Simulation summary

Task: estimate the PBE0-D3(BJ)//ωB97X-D3(BJ) result for gaseous Zr(OMe)⁻ (triplet, anion of: methoxozirconium) (remark: the singlet is spin-contaminated, so the true gap is probably about twice this).
Answer: electronic energy of the singlet state with respect to the triplet state 0.26 eV

Q: What does ωB97M-V//ωB97X-D3(BJ) give for gaseous Ir(PMe3)⁺ (triplet, cation of: (trimethylphosphine)iridium) (remark: the singlet is spin-contaminated, so the true gap is probably about twice this)?
A: The electronic energy of the singlet state with respect to the triplet state is 0.23 eV.

Q: What does ωB97M-V//ωB97X-D3(BJ) give for gaseous TiCl(OMe)2⁻ (triplet, anion of: chlorodimethoxotitanium) (remark: the singlet is spin-contaminated, so the true gap may differ much; a ground state's spin is unsure)?
A: The electronic energy of the singlet state with respect to the triplet state is 0.06 eV.

Q: What does B2GP-PLYP-D3(BJ)//ωB97X-D3(BJ) give for gaseous TiH2 (name: titanium dihydride) (remark: the singlet is spin-contaminated, so the true gap is probably about twice this)?
A: The electronic energy of the singlet state with respect to the triplet state is 0.42 eV.

Task: estimate the B2GP-PLYP-D3(BJ)//ωB97X-D3(BJ) result for gaseous IrF(CO) (name: carbonylfluoroiridium) (remark: the singlet is spin-contaminated, so the true gap is probably about twice this).
Answer: electronic energy of the singlet state with respect to the triplet state 0.25 eV

Task: estimate the ωB97M-V//ωB97X-D3(BJ) result for gaseous MoOCl⁺ (triplet, cation of: chlorooxomolybdenum) (remark: the singlet is spin-contaminated, so the true gap is probably about twice this).
Answer: electronic energy of the singlet state with respect to the triplet state 0.34 eV

Q: What does PBE0-D3(BJ)//ωB97X-D3(BJ) give for gaseous RhCp(NCMe) (name: (acetonitrile)(cyclopentadienyl)rhodium) (remark: the singlet is spin-contaminated, so the true gap is probably about twice this)?
A: The electronic energy of the singlet state with respect to the triplet state is 0.19 eV.

Q: What does B2GP-PLYP-D3(BJ)//ωB97X-D3(BJ) give for gaseous O2 (name: oxygen) (remark: the singlet is spin-contaminated, so the true gap is probably about twice this)?
A: The electronic energy of the singlet state with respect to the triplet state is 0.48 eV.

Task: estimate the ωB97M-V//ωB97X-D3(BJ) result for gaseous Hf(OH)⁻ (triplet, anion of: hydroxohafnium) (remark: the singlet is spin-contaminated, so the true gap is probably about twice this; an electronic state is unsure; more diffuse functions might bind the anion more; the ion is at best metastable).
Answer: electronic energy of the singlet state with respect to the triplet state 0.14 eV

Q: What does r2SCAN-D4//ωB97X-D3(BJ) give for gaseous RuF5⁺ (triplet, cation of: ruthenium pentafluoride) (remark: the singlet is spin-contaminated, so the true gap is probably about twice this)?
A: The electronic energy of the singlet state with respect to the triplet state is 0.32 eV.

Q: What does ωB97M-V//ωB97X-D3(BJ) give for gaseous Mo(NtBu)Br⁺ (triplet, cation of: bromo(tert-butylimido)molybdenum) (remark: the singlet is spin-contaminated, so the true gap is probably about twice this)?
A: The electronic energy of the singlet state with respect to the triplet state is 0.36 eV.

Task: estimate the PBE0-D3(BJ)//ωB97X-D3(BJ) result for gaseous OsH3⁺ (triplet, cation of: osmium trihydride) (remark: the singlet is spin-contaminated, so the true gap is probably about twice this).
Answer: electronic energy of the singlet state with respect to the triplet state 0.37 eV

Q: What does ωB97M-V//ωB97X-D3(BJ) give for gaseous AsS⁻ (triplet, anion of: arsenic monosulfide) (remark: the singlet is spin-contaminated, so the true gap is probably about twice this)?
A: The electronic energy of the singlet state with respect to the triplet state is 0.22 eV.

Task: estimate the B2GP-PLYP-D3(BJ)//ωB97X-D3(BJ) result for gaseous NbH3 (name: niobium trihydride) (remark: the singlet is spin-contaminated, so the true gap is probably about twice this; a structure keeps a stray imaginary mode).
Answer: electronic energy of the singlet state with respect to the triplet state 0.27 eV

Task: estimate the ωB97M-V//ωB97X-D3(BJ) result for gaseous NiH2 (name: nickel dihydride) (remark: a ground state's spin is unsure).
Answer: electronic energy of the singlet state with respect to the triplet state 0.17 eV

Q: What does B2GP-PLYP-D3(BJ)//ωB97X-D3(BJ) give for gaseous Mo(NtBu) (name: (tert-butylimido)molybdenum) (remark: the singlet is spin-contaminated, so the true gap is probably about twice this; a ground state's spin is unsure; spin-contaminated)?
A: The electronic energy of the singlet state with respect to the triplet state is 0.09 eV.

Q: What does B2GP-PLYP-D3(BJ)//ωB97X-D3(BJ) give for gaseous MoCl(CO)3⁺ (triplet, cation of: tricarbonylchloromolybdenum)?
A: The electronic energy of the singlet state with respect to the triplet state is 0.15 eV and the electronic energy of the quintet relative to the triplet is 0.46 eV.

Task: estimate the ωB97M-V//ωB97X-D3(BJ) result for gaseous Si(OEt)⁻ (triplet, anion of: ethoxosilicon) (remark: the singlet is spin-contaminated, so the true gap is probably about twice this).
Answer: electronic energy of the singlet state with respect to the triplet state 0.19 eV

Task: estimate the ωB97M-V//ωB97X-D3(BJ) result for gaseous As(OEt) (name: ethoxoarsenic) (remark: the singlet is spin-contaminated, so the true gap is probably about twice this).
Answer: electronic energy of the singlet state with respect to the triplet state 0.27 eV

Task: estimate the PBE0-D3(BJ)//ωB97X-D3(BJ) result for gaseous WCl5(SMe2)⁻ (triplet, anion of: pentachloro(dimethyl sulfide)tungsten) (remark: the singlet is spin-contaminated, so the true gap is probably about twice this).
Answer: electronic energy of the singlet state with respect to the triplet state 0.32 eV

Task: estimate the B2GP-PLYP-D3(BJ)//ωB97X-D3(BJ) result for gaseous Ti(OtBu)⁺ (triplet, rearranged, cation of: (tert-butoxo)titanium) (remark: the singlet is spin-contaminated, so the true gap is probably about twice this).
Answer: electronic energy of the singlet state with respect to the triplet state 0.45 eV

Q: What does ωB97M-V//ωB97X-D3(BJ) give for gaseous RhCp(N2) (name: (cyclopentadienyl)(dinitrogen)rhodium) (remark: the singlet is spin-contaminated, so the true gap may differ much; a ground state's spin is unsure)?
A: The electronic energy of the singlet state with respect to the triplet state is 0.11 eV.

Task: estimate the B2GP-PLYP-D3(BJ)//ωB97X-D3(BJ) result for gaseous Nb(NtBu)(OH) (name: (tert-butylimido)(hydroxo)niobium) (remark: the singlet is spin-contaminated, so the true gap may differ much; a ground state's spin is unsure).
Answer: electronic energy of the singlet state with respect to the triplet state 0.10 eV

Task: estimate the PBE0-D3(BJ)//ωB97X-D3(BJ) result for gaseous MoCp2 (name: bis(cyclopentadienyl)molybdenum) (remark: the singlet is spin-contaminated, so the true gap is probably about twice this).
Answer: electronic energy of the singlet state with respect to the triplet state 0.23 eV

Task: estimate the r2SCAN-D4//ωB97X-D3(BJ) result for gaseous Co(CO)4⁺ (triplet, cation of: tetracarbonylcobalt) (remark: a ground state's spin is unsure).
Answer: electronic energy of the singlet state with respect to the triplet state 0.02 eV

Task: estimate the ωB97M-V//ωB97X-D3(BJ) result for gaseous RuO2F⁺ (triplet, cation of: fluorodioxoruthenium) (remark: the singlet is spin-contaminated, so the true gap may differ much; a ground state's spin is unsure).
Answer: electronic energy of the singlet state with respect to the triplet state 0.05 eV

Q: What does B2GP-PLYP-D3(BJ)//ωB97X-D3(BJ) give for gaseous RhBr2⁻ (triplet, anion of: rhodium dibromide) (remark: the singlet is spin-contaminated, so the true gap is probably about twice this)?
A: The electronic energy of the singlet state with respect to the triplet state is 0.47 eV.

Task: estimate the B2GP-PLYP-D3(BJ)//ωB97X-D3(BJ) result for gaseous TiO (name: titanium monoxide) (remark: the singlet is spin-contaminated, so the true gap is probably about twice this).
Answer: electronic energy of the singlet state with respect to the triplet state 0.22 eV

Task: estimate the r2SCAN-D4//ωB97X-D3(BJ) result for gaseous NiCl2(NH3) (name: amminedichloronickel) (remark: the singlet is spin-contaminated, so the true gap may differ much).
Answer: electronic energy of the singlet state with respect to the triplet state 0.45 eV

Q: What does ωB97M-V//ωB97X-D3(BJ) give for gaseous MoCl5(AsH3)⁻ (triplet, anion of: (arsine)pentachloromolybdenum) (remark: the singlet is spin-contaminated, so the true gap is probably about twice this)?
A: The electronic energy of the singlet state with respect to the triplet state is 0.35 eV.

Task: estimate the PBE0-D3(BJ)//ωB97X-D3(BJ) result for gaseous MoMeCl3 (name: trichloro(methyl)molybdenum) (remark: the singlet is spin-contaminated, so the true gap is probably about twice this).
Answer: electronic energy of the singlet state with respect to the triplet state 0.38 eV

Q: What does B2GP-PLYP-D3(BJ)//ωB97X-D3(BJ) give for gaseous OsBr3⁺ (triplet, cation of: osmium tribromide) (remark: the singlet is spin-contaminated, so the true gap is probably about twice this)?
A: The electronic energy of the singlet state with respect to the triplet state is 0.33 eV.